Simulation summary

[rev-vdW-DF2//r2SCAN+rVV10] 4H-SiC(0001), with one H on each top Si atom, after adsorbing 6.1 H per nm², reaction H(g) → H(surface), A = 0.98 nm² per surface cell (remark: r2SCAN+rVV10 missed its lab check on metals; a rebuilt layer, which a real surface needn't reach; on the hexagonally stacked one of this polytype's two terraces): average reaction energy from zero to this coverage = -2.21 eV
[HSE06 on r2SCAN geometries] amorphous 10:1:1 indium-gallium-zinc oxide, Zn atom (bonded to 5 O; 2.27 Å from the defect) at an O vacancy holding two H (charge 0; as two H on metals; the missing O was bonded to 3 In and 1 Zn; nearest metals In at 2.1 Å, In at 2.2 Å, Zn at 2.3 Å, In at 3.1 Å and In at 3.2 Å) (remark: such values missed their lab check; a learned potential made the glass): ⁶⁷Zn NMR quadrupolar coupling parameter C_Q = 20.5 MHz